DFT results

r2SCAN meta-GGA gives Co4 Ir3 Ni1 (#99) (same cell size and shape as Ir3Co4Pt) a density of electronic states g(E) within roughly 0.2 eV on either side of the Fermi level of 1.122 states/eV per atom, a near-EF spin polarization of -47.93 % and a maximum spin magnetic moment on a single atom of 2.158 μ_B. r2SCAN meta-GGA gives Co1 Mn2 Pt1 (#119) (remark: doubtful) a density of electronic states g(E) within roughly 0.2 eV on either side of the Fermi level of 0.607 states/eV per atom and an average vF of 3.832 10⁵ m/s. optB88-vdW predicts that Ta2BSe2 (R-3m) has a density of electronic states g(E) within roughly 0.2 eV on either side of the Fermi level of 0.336 states/eV per atom. r2SCAN meta-GGA predicts that La1 P1 Rh1 Si1 (#129) has a density of electronic states g(E) within roughly 0.2 eV on either side of the Fermi level of 0.395 states/eV per atom, a G_VRH of 59.48 GPa, a modulus of elasticity (Hill average) of 150.3 GPa, a C11 of 196.5 GPa, a C12 of 95.92 GPa and a C13 of 53.65 GPa. DFT (PBEsol) predicts that Pb3 Ti2 (#43) has a density of electronic states g(E) within roughly 0.2 eV on either side of the Fermi level of 0.864 states/eV per atom. DFT (PBEsol) predicts that Ac1 Co1 O6 Ru1 (#149) (-3% (10-10) biaxial strain, out-of-plane dimension fixed) has a density of electronic states g(E) within roughly 0.2 eV on either side of the Fermi level of 0.520 states/eV per atom, a near-EF spin polarization of 40.78 %, a maximum spin magnetic moment on a single atom of 1.136 μ_B, an elastic strain energy of 24.37 meV/atom and an average in-plane normal stress (+ tensile, − compressive) of -10.16 GPa. HISS+SOC gives Ag3 La4 Pd1 (#25) (biaxially strained by +0.75% in the (001) plane) a density of electronic states g(E) within roughly 0.2 eV on either side of the Fermi level of 0.715 states/eV per atom, an elastic strain energy of 0.533 meV/atom and an average in-plane normal stress (+ tensile, − compressive) of 0.364 GPa. DFT-LDA gives V2Cu (P-3m1) a density of electronic states g(E) within roughly 0.2 eV on either side of the Fermi level of 1.241 states/eV per atom. HSE06+D3(BJ) gives 1T-VS2 (#164) a density of electronic states g(E) within roughly 0.2 eV on either side of the Fermi level of 0.448 states/eV per atom. DFT-LDA gives As2 Cr3 O2 Pb2 (#119) a density of electronic states g(E) within roughly 0.2 eV on either side of the Fermi level of 0.689 states/eV per atom, a near-EF spin polarization of 49.08 % and a maximum spin magnetic moment on a single atom of 3.004 μ_B. r2SCAN meta-GGA gives Cr3Si-type V3Ni (same cell size and shape as V3Ir) a density of electronic states g(E) within roughly 0.2 eV on either side of the Fermi level of 1.450 states/eV per atom. DFT (PBEsol) gives Zr2V2C3 (C2/m) a density of electronic states g(E) within roughly 0.2 eV on either side of the Fermi level of 0.422 states/eV per atom. DFT (PBEsol) gives Ag3 Bi2 Cu3 Sn2 (#6) (remark: doubtful) a density of electronic states g(E) within roughly 0.2 eV on either side of the Fermi level of 0.380 states/eV per atom. DFT (PBEsol) gives Al1 Mn1 Sc1 (#74) a density of electronic states g(E) within roughly 0.2 eV on either side of the Fermi level of 0.938 states/eV per atom and a maximum spin magnetic moment on a single atom of 1.801 μ_B. rev-vdW-DF2 gives CrB-type NbB (Cmcm) (+2% biaxial strain in the (010) plane) a density of electronic states g(E) within roughly 0.2 eV on either side of the Fermi level of 0.241 states/eV per atom and an average vF of 5.535 10⁵ m/s. DFT (PBEsol) gives Si1 W1 (#198) (uniaxial strain ∥ [111]: +1.5%) a density of electronic states g(E) within roughly 0.2 eV on either side of the Fermi level of 0.586 states/eV per atom, an elastic strain energy of 3.441 meV/atom and a uniaxial stress (tension positive) of 5.176 GPa.